DFT results

Formula  Space group  System  Functional  Remark  Result  observed
A15 V3Ir  Pm-3n  +4.5% shear strain between [110] and [001]  MS2  -  calculated electronic band gap 0.00 eV  unstrained V3Ir (A15, Pm-3n): band gap 0 eV (a metal, no gap)
Li2SnGeTe4  Cm  -  SevenNet-0 (machine-learned potential)  -  lowest optical-branch frequency at the BZ center (negative for an imaginary mode) 36.56 1/cm  -
triclinic Si6CSn4Ge  No. 1  -  PET-MAD-S 1.6 (machine-learned potential)  -  atomic volume 22.5 Å³ per atom  -
Hf2Ir2CoNiAl2  P-4m2  -2% uniaxial strain along [100]  GGA-PBEsol  -  net magnetization 0.12 μB per atom  -
rhombohedral CaIn2CdCl6  No. 146  -  HSE12  -  calculated electronic band gap 4.64 eV  -
tetragonal Mn2CoInN  No. 123  +2% (001) biaxial strain  LDA  -  density of states within about 0.2 eV of the Fermi energy 1.016 states/eV per atom; DOS spin polarization near EF -2.52 %; maximum local spin moment 1.302 Bohr magnetons  -
tetragonal NaIn3As2Se2  No. 115  -  PBE0  -  calculated Eg (direct) 1.765 eV  -
triclinic C12H8N2Te4  No. 2  -  rVV10  without LO-TO splitting  top zone-centre optical mode 3090 1/cm  -
tetragonal Fe4Pt5Ni  No. 123  pressurized to 6 GPa  r²SCAN  -  density of states within about 0.2 eV of the Fermi energy 0.751 states/eV per atom; DOS spin polarization near EF -60.91 %; maximum local spin moment 3.224 Bohr magnetons  -
monoclinic CuCPS  No. 6  -  r²SCAN  -  atomic volume 18.6 Å³ per atom  -
orthorhombic WCrOs  No. 74  -  r²SCAN  -  density of states within about 0.2 eV of the Fermi energy 0.830 states/eV per atom  -
MnFe2Pt2Pd5  P4/mmm  -  BEEF-vdW  -  net magnetization 1.18 μB per atom  -